monoclinic HfO2 in P21/c, Ba on Hf's site next to interstitial Cu, charge +1, spin 1, about C1 symmetry, nucleus: O with 1 Cu at 1.90 Å, 2 Hf at 2.02 to 2.14 Å and 1 Ba at 2.44 Å, 1.9 Å from the atom with the most spin | r2SCAN on HSE06 geometries (remark: in a test radical the isotropic part was over 25% off the all-electron value) | isotropic ¹⁷O hyperfine coupling a -21.3 MHz | axial ¹⁷O hyperfine coupling b (A∥ = a + 2b) -8.61 MHz
monoclinic ZrO2, La-for-Zr substitution adjacent to a La-for-Zr substitution (La_Zr–La_Zr), charge -1, spin 1/2, about C1 symmetry, nucleus: O with 3 Zr at 2.06 to 2.15 Å, 2.56 Å from the atom with the most spin | DFT-HSE06 (remark: this charge is never the stable one) | isotropic ¹⁷O hyperfine coupling a -14.1 MHz | axial ¹⁷O hyperfine coupling b (A∥ = a + 2b) -11.3 MHz | net spin on the atom (in its Voronoi cell) 0.065 electrons | net s spin on the atom (in its PAW sphere) 0.002 electrons | net p spin on the atom (in its PAW sphere) 0.058 electrons
θ-Al2O3 in C2/m, No. 12, Si-for-Al substitution adjacent to H in an interstitial position (Si_Al–H_i), charge +1, spin 1/2, on the Al site with 4 O at a mean 1.77 Å, about C1 symmetry, nucleus: O with 1 Si at 1.66 Å and 2 Al at 1.81 to 1.91 Å, 2.47 Å from the atom with the most spin | DFT-HSE06 (remark: this charge is never the stable one) | isotropic ¹⁷O hyperfine coupling a -40.3 MHz | axial ¹⁷O hyperfine coupling b (A∥ = a + 2b) -8.52 MHz | quadrupole coupling eQVzz/h of ¹⁷O 4.67 MHz | field-gradient asymmetry η 0.66 | net spin on the atom (in its Voronoi cell) 0.051 electrons | net s spin on the atom (in its PAW sphere) 0.005 electrons
ordered Hf0.5Zr0.5O2 in Pc, No. 7, Mg-for-Hf substitution adjacent to a W-for-Hf substitution (Mg_Hf–W_Hf), polar orthorhombic phase, Hf and Zr in alternate (001) planes, charge +1, spin 1/2, about C1 symmetry, nucleus: O with 1 Mg at 2.10 Å, 1 Hf at 2.28 Å and 1 Zr at 2.28 Å, with the most spin | DD-PBE0 on HSE06 geometries | isotropic ¹⁷O hyperfine coupling a -44.8 MHz | axial ¹⁷O hyperfine coupling b (A∥ = a + 2b) -127 MHz | quadrupole coupling eQVzz/h of ¹⁷O -14.6 MHz | net spin on the atom (in its Voronoi cell) 0.859 electrons
beta-Ga2O3 in C2/m, Ca on Ga's site next to Zr on Ga's site, charge +1, spin 1/2, on the Ga site with 6 O at a mean 2.00 Å and the Ga site with 6 O at a mean 2.00 Å, about C1 symmetry, nucleus: O with 3 Ga at 1.86 to 1.95 Å, 2.74 Å from the atom with the most spin | r2SCAN on HSE06 geometries (remark: in a test radical the isotropic part was over 25% off the all-electron value) | isotropic ¹⁷O hyperfine coupling a -10.5 MHz | axial ¹⁷O hyperfine coupling b (A∥ = a + 2b) -10.7 MHz